First-principles data

Q: What does r²SCAN+rVV10 give for a shorted capacitor of polar (Pca21) Hf0.5Zr0.5O2 (001) between O-ended IrO2(100) electrodes (8 cation planes thick, ordered alloy, rutile IrO2 strained to fit the film, abrupt single-domain model, polarization counted from cubic fluorite, with 1/2 O added for each outermost cation at its top interface, polarized toward the top interface, reached by spontaneous reversal from the opposite polarity, at the interface that the polarization points away from) (remark: not checked against measurements; the film reconstructed here)?
A: The interfacial Zr–Ir contact density (Zr in the film, Ir in the electrode) is 6.3 per nm², the smallest interatomic separation between film-side Zr and electrode-side Ir is 3.06 angstrom and the average Zr–Ir contact length (Zr in the film, Ir in the electrode) is 3.24 angstrom.